| Crystal | Symmetry | Case | Method | Remark | ε_s |
|---|---|---|---|---|---|
| ZnLiCsSe2 | I-4m2 | - | r2SCAN+D3(BJ) | - | 8.9 |
| Cs2Li2SnO4 | C2/m | - | DFT (r2SCAN) | - | 12.3 |
| CdIn2GeO6 | R-3 | - | DFT (PBEsol) | doubtful | 14.7 |
| CdPbNa2Cl6 | R3 | +1.5% uniaxial strain along [1-100] | DFT (PBEsol) | - | 10.5 |
| Ag2SiS3 | Cc | -3% uniaxial strain along [010] | DFT (r2SCAN) | - | 9.1 |
| Zn2HgBeS4 | R3m | +1.5% uniaxial strain along [1-100] | DFT (r2SCAN) | - | 11.1 |
| ordered ZnS0.75Se0.25 | P-4m2 | - | DFT (PBEsol) | - | 9.4 |
| AcCsF4 | P4/mmm | - | DFT (r2SCAN) | - | 7.3 |
| TlLaNa2I6 | R3 | at 3 GPa | DFT (r2SCAN) | - | 7.6 |
| ordered In0.4Al0.6P | I-4m2 | - | DFT (PBEsol) | - | 11.7 |
| Zn4S2SeTe | Pm | -1.6% uniaxial strain along [100] | DFT (PBEsol) | doubtful | 10.0 |
| TiLi2N2 | P-3m1 | -1.2% uniaxial strain along [1-100] | DFT (PBEsol) | - | 97.5 |